Task: estimate the rev-vdW-DF2 result for the formation of AlI$_{2}$* and I* from AlI$_{3}$* on the Al/Ir-terminated IrAl(110) slab with CH$_{2}$CHCH$_{2}$ preadsorbed at a surface density of 2.9 nm⁻² (surface cell area 1.02 nm²) (remark: the saddle has no imaginary mode on a rigid slab).
Answer: Al-I separation at the saddle point for the dissociating bond 3.61 Å, total net Bader charge of the adsorbed species in the TS geometry 0.22 e and ZPVE correction to the forward barrier height -0.01 eV

Task: estimate the rev-vdW-DF2 result for the reaction Al(EtCp)I2* → Al(EtCp)I* + I* on Al-terminated Ni2Al3(10-11).
Answer: Al-I separation at the saddle point for the dissociating bond 3.30 Å, magnitude of the TS imaginary frequency with the slab atoms held fixed 25 cm⁻¹, total net Bader charge of the adsorbed species in the TS geometry -2.46 e and ZPVE correction to the forward barrier height -0.01 eV